Simulation summary

At the HSE06 (partly with r2SCAN force constants) + T-matrix and Boltzmann transport level, Cd_C in 3C-SiC (F-43m) (charge +1, 3 unpaired electrons, no free-carrier scattering, 1e20 defects/cm³, 300 K, relaxation-time approximation) (remark: the same calculation in r2SCAN missed its lab check on dopants that give free carriers; the defect's scattering is probably a little low; leaves out scattering by the defect's spin or reorientation; may not be converged in the phonon mesh; from a small supercell, whose images affect the defect strongly) shows a 50% accumulation frequency of the lattice thermal conductivity of 4.7 THz and a phonon mean free path at 50% cumulative thermal conductivity of 240 nm.
At the r2SCAN + T-matrix and Boltzmann transport level, Nb on In's site in ZnInGaO4 (R3m) (ordered model, charge +2, no free-carrier scattering, 1e20 defects/cm³, 300 K, relaxation-time approximation) (remark: this method missed its lab check on dopants that give free carriers; the defect's scattering is probably a little low; the change in the bonds probably reaches beyond the atoms calculated; the real, disordered material conducts heat much less well) shows a 50% accumulation frequency of the lattice thermal conductivity of 1.4 THz and a phonon mean free path at 50% cumulative thermal conductivity of 220 nm.
According to r2SCAN + T-matrix and Boltzmann transport, La_Al in AlN (neutral, 1e20 defects/cm³, 300 K, relaxation-time approximation) (remark: this method missed its lab check) has a 50% accumulation frequency of the lattice thermal conductivity of 6.8 THz and a phonon mean free path at 50% cumulative thermal conductivity of 50 nm.
According to r2SCAN + T-matrix and Boltzmann transport, Cr_C in cubic C (Fd-3m) (neutral, 2 unpaired electrons, 1e20 defects/cm³, 300 K, relaxation-time approximation) (remark: this method missed its lab check; leaves out scattering by the defect's spin or reorientation) has a 50% accumulation frequency of the lattice thermal conductivity of 5.9 THz and a phonon mean free path at 50% cumulative thermal conductivity of 330 nm.
According to HSE06 (partly with r2SCAN force constants) + T-matrix and Boltzmann transport, Al_i in zinc-blende Ge0.5Si0.5 (ordered model, charge +1, no free-carrier scattering, 1e20 defects/cm³, 300 K, relaxation-time approximation) (remark: the same calculation in r2SCAN missed its lab check on dopants that give free carriers; from a small supercell, whose images affect the defect strongly; the real, disordered material conducts heat much less well) has a 50% accumulation frequency of the lattice thermal conductivity of 1.7 THz and a phonon mean free path at 50% cumulative thermal conductivity of 940 nm.
At the HSE06 (partly with r2SCAN force constants) + T-matrix and Boltzmann transport level, Gd_Al in sapphire (Al2O3) (neutral, 1e20 defects/cm³, 300 K, relaxation-time approximation) (remark: the same calculation in r2SCAN missed its lab check; may not be converged in the phonon mesh) shows a 50% accumulation frequency of the lattice thermal conductivity of 5.3 THz and a phonon mean free path at 50% cumulative thermal conductivity of 28 nm.
According to PBEsol (partly with r2SCAN force constants) + T-matrix and Boltzmann transport, Zn_i in Si (neutral, 1e20 defects/cm³, 300 K, relaxation-time approximation) (remark: the same calculation in r2SCAN missed its lab check; from a small supercell, whose images affect the defect strongly) has a 50% accumulation frequency of the lattice thermal conductivity of 1.4 THz and a phonon mean free path at 50% cumulative thermal conductivity of 1400 nm.
At the HSE06 (partly with r2SCAN force constants) + T-matrix and Boltzmann transport level, Zr_Ga in GaAs (charge +1, no free-carrier scattering, 1e20 defects/cm³, 300 K, relaxation-time approximation) (remark: the same calculation in r2SCAN missed its lab check on dopants that give free carriers; the defect's scattering is probably a little low; from a small supercell, whose images affect the defect strongly) shows a 50% accumulation frequency of the lattice thermal conductivity of 1.5 THz and a phonon mean free path at 50% cumulative thermal conductivity of 130 nm.